Q: What does B3LYP-D4/C-PCM give for the transition state of the second step of aqueous silicon–nitrogen bond cleavage by H2F3⁻ in the silicon nitride model compound Si(NH2)F2–NHSiH3 (3 further explicit waters, etchant at 1 mol/L, associative path; at this point: 3 H transfers)?
A: The Si–N(leaving group) distance is 1.746 Å and the imag. freq. (abs. value) is 410 cm-1.

Task: estimate the result of a mean-field microkinetic model on r2SCAN+rVV10//rev-vdW-DF2 (worse than guessing on published processes) for thermal ALD Ru on Ru(0001), pulse sequence Ru3(CO)12 → 1,3-cyclohexadiene (doses: 10 Pa for 2 s then 100 Pa for 10 s, with 5 s purges, chd: 1,3-cyclohexadiene) (remark: this model missed its lab check; the model has no sink for the precursor's carbon, so any that stays limits growth; unlimited, CVD-like growth from an endless supply of gas, with solid C favoured; not yet steady).
Answer: net GPC (Ru, 400 °C) 9.4 atoms/nm²

Task: estimate the rev-vdW-DF2 result for a bilayer of BiTeBr (Te-Bi-Br from the bottom) in AbC AcB stacking (atomic planes listed from the bottom, A/B/C for anions and a/b/c for cations) (remark: not checked against measurements).
Answer: valence band edge referenced to the upper vacuum level -6.681 eV

Q: What does rev-vdW-DF2 give for MoO(OH)Br2_ads + H_ads → MoOBr2_ads + H2O_ads on mixed Mo/Si-terminated tetragonal MoSi2(110) (remark: this method puts whole depositions too far uphill)?
A: The Δ_rE for separately adsorbed species is 0.43 eV.

Q: What does ωB97M-V/C-PCM//B3LYP-D4 give for the Ge(GeH3)(SiH3)(OH)-GeH3 + H2O2 reaction in water (Ge-Ge bond oxidation, SiGe cluster model) (pathway other than the lowest located, oxidation via two or more elementary steps, 3 additional waters treated explicitly, 1 molar etchant) (remark: this method missed its lab check; ωB97M-V's barriers for Ge and SiGe are far above those from measured etch rates)?
A: The ΔG‡ at 25 °C (maximum rise in G from the reactants or any prior minimum) is 155.3 kJ mol⁻¹.

Task: estimate the B3LYP-D4/C-PCM result for the third transition state in the aqueous cleavage of the Si-Ge bond of SiH-Ge at a corner of a ten-atom cage cut from silicon and capped with H, as on a (111) face, with Si elsewhere (a cluster model of SiGe) by HF (3 further explicit waters, etchant at 1 mol/L, associative path; at this point: H transfer).
Answer: Si–Ge(leaving group) distance 3.761 Å and imag. freq. (abs. value) 1258 cm-1

Task: estimate the DFT (PBEsol) result for the band of the bend of CH bonded to two C and Ru (the 5th highest in wavenumber of 6 such; 2 modes per cell) at the reacting site after the step O-H* + RuCp2 → O-Ru(C5H5)* + CpH on hydroxylated monoclinic HfO2(-111), with 2.3 terminal OH and 2.3 bridging OH per nm² (1.3 nm² cell) (remark: not checked against measurements; the product may have lower forms; rough, from few k-points).
Answer: infrared intensity per cell, sum of the two in-plane polarizations 21 km/mol

Q: What does LAK ΔSCF on r2SCAN geometries give for a Zr atom (bonded to 6 O at 2.05 to 2.26 Å and 1 F at 2.25 Å; bonded to the added F; 3.0 Å into the orthorhombic Hf0.5Zr0.5O2 from the electrode's outer plane that the polarization points away from) at interstitial F (2.1 Å into the orthorhombic Hf0.5Zr0.5O2 from the electrode's outer plane that the polarization points away from) in a stack of TiN(111)/o-Hf0.5Zr0.5O2/TiN(111) heterostructure with extra O at an areal density of 5.6 nm⁻² (remark: atoms' shifts narrowly missed their lab check; one small model of the interface; the oxide has a head-to-head domain wall; a final state screened by an electron from the metal, up to 1 eV under the poorly screened one; the oxide's binding energies are probably too high)?
A: The Fermi-referenced Zr 3d binding energy of the solid minus the vacuum-referenced value for ZrF4 gas is -9.00 eV.